DFT results

Hf₄GaGeC₂ [P6̄m2, hexagonal]; rSCAN (remark: doubtful: it includes the strain energy of another functional's geometry); formation energy from the elements: -0.91 eV/atom
YPtPdIn [F4̄3m, cubic]; r²SCAN; formation energy from the elements: -0.97 eV/atom
ceria (CeO₂) [Fm3̄m, cubic], biaxial ε∥ = -1%, (001) plane; LAK; strain energy: 3.999 meV atom⁻¹; ⟨σ∥⟩ (tension positive): -4.015 GPa
stannite Cu2ZnSiTe4 [I-42m]; PET-OMat-S (machine-learned potential) (remark: without LO-TO splitting); highest optical phonon frequency at Γ: 340 cm^-1
LuSc3B8 [P6/mmm]; PBEsol; Debye temperature from elastic constants: 910.2 K
Cu₇Si [Fm3̄m, cubic], ε_[110] = +0.5%, uniaxial; PET-OMAD-S (machine-learned potential); strain energy: 0.109 meV atom⁻¹; applied uniaxial stress (σ > 0 for tension): 0.614 GPa
HfTi₃N₄ [Pm3̄m, cubic]; PBEsol; formation energy from the elements: -1.88 eV/atom
germanium dioxide [Pna2₁, orthorhombic], +1% uniaxial deformation along [100], cell otherwise fixed; r²SCAN; strain energy: 0.218 meV atom⁻¹; applied uniaxial stress (σ > 0 for tension): 0.456 GPa
Ba2Zn2SiPb [P-6m2]; mBEEF; formation energy from the elements: -0.45 eV/atom
CsAlSi [P6₃/mmc, hexagonal]; rMGGAC (remark: doubtful); directionally averaged hole effective mass (harmonic mean): 0.293 m_0
MgHgSn₂P₄ [I4̄, tetragonal]; HSE06; formation energy from the elements: -0.21 eV/atom
Ga₄AsPSb₂ [I4̄, tetragonal], +1.5% uniaxial deformation along [100], cell otherwise fixed; B3LYP; calculated Eg^dir: 0.821 eV; strain energy: 1.751 meV atom⁻¹; applied uniaxial stress (σ > 0 for tension): 1.409 GPa